Within r²SCAN, triclinic SrAgW2O8 (P-1, No. 2) is found to have an Ag 4d orbital occupancy per atom of 9.4, a centre of gravity of the occupied Ag 4d states with respect to the top of the valence band of -3.20 eV, a W 5d orbital occupancy per atom of 3.1, a centre of gravity of the occupied W 5d states with respect to the top of the valence band of -4.79 eV, an O 2p orbital occupancy per atom of 4.9 and a centre of gravity of the occupied O 2p states with respect to the top of the valence band of -3.19 eV.
rhombohedral Na5Li3Cl8 (R-3m, No. 166) was studied in r²SCAN, where its Cl 3p orbital occupancy per atom equals 5.8 and its centre of gravity of the occupied Cl 3p states with respect to the top of the valence band equals -0.94 eV.
Within r²SCAN, Zr7Ag (Fm-3m) is found to have a Zr 4d orbital occupancy per atom of 3.1, an EF-referenced center of mass of the occupied Zr 4d partial DOS of -1.34 eV, an Ag 4d orbital occupancy per atom of 9.7 and an EF-referenced center of mass of the occupied Ag 4d partial DOS of -4.98 eV.
monoclinic Ba2AgAu (P21/m, No. 11) was studied in r²SCAN, where its Ba 5p orbital occupancy per atom equals 6.0, its EF-referenced center of mass of the occupied Ba 5p partial DOS equals -14.39 eV, its Ag 4d orbital occupancy per atom equals 9.9, its EF-referenced center of mass of the occupied Ag 4d partial DOS equals -4.93 eV, its Au 5d orbital occupancy per atom equals 9.8 and its EF-referenced center of mass of the occupied Au 5d partial DOS equals -4.64 eV.